Calculated properties

crystal & symmetry & system & method & remark & result \\
\hline
a-InGaZnO (In:Ga:Zn = 5:1:3) & - & Zn atom (bonded to 4 O; 2.63 Å from the defect) at an O vacancy holding two H (charge 0; as two H on metals; the missing O was bonded to 3 In and 1 Zn; nearest metals In at 1.9 Å, In at 2.5 Å, In at 2.5 Å, Zn at 2.6 Å and In at 3.6 Å) & LAK on r2SCAN geometries & such values missed their lab check; a learned potential made the glass & quadrupole coupling C_Q of ⁶⁷Zn 30.7 MHz \\
amorphous Ga-Zn oxide (Ga:Zn = 1:5) & - & Zn atom (bonded to 4 O; 3.68 Å from the defect) at interstitial H (charge +1; as a hydroxyl; nearest metals Ga at 2.3 Å, Zn at 2.6 Å, Ga at 2.7 Å, Zn at 2.9 Å and Zn at 3.1 Å) & DFT-r2SCAN & such values missed their lab check; a learned potential made the glass & quadrupole coupling C_Q of ⁶⁷Zn -25.9 MHz; field-gradient asymmetry η 0.41 \\
Ga on free-standing graphene with an N_4 divacancy (N substituting rim carbons) & - & where it lands, in a periodic sheet of 70 atoms & r2SCAN+rVV10 & - & work function (on the atom's side) 3.60 eV \\
isolated neutral S–Se atom pair & - & lowest electronic state found, relative to the separate atoms & scalar-relativistic Hartree-Fock & not checked against measurements & interaction energy (0.5 Å apart) 1095.5 eV; interaction energy (0.6 Å apart) 605.4 eV; interaction energy (0.7 Å apart) 356.7 eV; interaction energy (0.8 Å apart) 225.2 eV; interaction energy (0.9 Å apart) 148.5 eV; interaction energy (1 Å apart) 99.21 eV \\
amorphous SiO$_{2}$ (4.1 OH/nm²) & - & etch step (*O)SiF3 + HF(g) → *OH + SiF4(g) (HF breaking the last Si-O back bond, with a neighbouring group of the surface as the proton's relay; once the site has reacted with 2 HF), at a site where one Si atom starts bonded to F at 1.56, F at 1.57, F at 1.57, O at 1.60 Å, 1.45 nm² cell & transition-state theory on r2SCAN+rVV10 & this method missed its lab check on barriers; a lower path may exist; one patch of a glass that a learned potential made; one site of one small amorphous model; the surface is metastable, as it has a lower form & log10 of the rate of crossing the barrier in s⁻¹ (from the gas at 1 Torr, per free site, 250 °C) 0.5; log10 of the rate of crossing the barrier in s⁻¹ (from the gas at 1 Torr, per free site, 600 °C) 0.9; log10 of the rate constant of crossing the barrier in s⁻¹ (from the adsorbed state, 25 °C) -0.4; log10 of the rate constant of crossing the barrier in s⁻¹ (from the adsorbed state, 250 °C) 4.6; log10 of the rate constant of crossing the barrier in s⁻¹ (from the adsorbed state, 600 °C) 7.2 \\
aqueous cleavage of the Si-N bond of SiCl(OH)2-NHSiH3 (a cluster model of nitride with leftover Cl) by H3PO4 & - & 3 further explicit waters, etchant at 1 mol/L, associative path & ωB97M-V/SMD//B3LYP-D4 & this method missed its lab check; ωB97M-V's Si-N barriers are far below those from measured etch rates & Gibbs energy barrier at 25 °C (largest rise from the reactants or any minimum reached first) 38.6 kJ/mol; log10 of the Eyring rate per bond in s⁻¹ (25 °C, 1 mol/L of etchant) 6.0; log10 of the second-order Eyring rate constant per bond in L mol⁻¹ s⁻¹ (25 °C, dilute limit) 6.0 \\
WC & P-6m2 & dissolved Mo, rich limits set by the pure elements or spontaneous vacancies, ignoring other compounds & RPBE on r2SCAN geometries & not checked against measurements & equilibrium activation energy of diffusion as an interstitial, from its most stable site (W-rich) 12.88 eV; equilibrium activation energy of diffusion as an interstitial, from its most stable site (C-rich) 13.29 eV \\
oxygen vacancy near the a-HfO$_{2}$/a-InGa$_{3}$Zn$_{2}$O$_{8}$ interface & - & 0.7 Å into the amorphous InGa3Zn2O8 from interface 2 & DFT-r2SCAN & one site in one model; one charge is only metastable; the glass itself may hold the carrier; the same calculation in HSE06 missed its lab check & transition level above valence band of amorphous InGa3Zn2O8 (+1/0) 1.77 eV \\